First-principles data

According to DFT-HSE06, interstitial H near the interface of amorphous HfO2 on amorphous SiO2 (0.8 Å into the amorphous HfO2 from interface 1, bonded to 1 O at charge +1, bonded to 2 Hf at charge -1) (remark: one site in one model; a metastable level; the H stays a proton, with its electrons on the stack's own atoms; this method missed its lab check; includes rebonding) has a vertical level above valence band of amorphous HfO2 (charge 0 to +1) of 3.46 eV, a relaxation energy after the vertical transition (charge 0 to +1) of 1.41 eV and a mass-weighted displacement ΔQ between the charge states (+1/0) of 22.5 amu^½ Å.